Computed values

tetragonal NbO6Pb2Sn [I4/m] by r²SCAN+rVV10 → calculated band gap Eg 0.00 eV
cubic Ag2AuIn [Fm-3m], under 12 GPa pressure by WC → V/N 16.6 Å^3/atom
trigonal Ga2Hg2Se3Te [P3m1] by PBE+D3(BJ) → V/N 27.0 Å^3/atom
HfZrO4 [Pc], at 10 GPa by DFT (PBE) → direction-averaged hole mass mh (harmonic mean) 1.622 m_0